Within r²SCAN, O-site N with added H close to the a-HfO$_2$/a-In$_2$O$_3$ interface (distance from interface 1 into the amorphous In$_2$O$_3$: 0.6 Å) (remark: one site in one model; a metastable level in HSE06; the glass itself may hold the carrier; the passivant doesn't stay bonded at the defect; its depth differs with its charge; the same calculation in HSE06 missed its lab check) is found to have a transition level above valence band of amorphous In2O3 (+1/0) of 0.75 eV.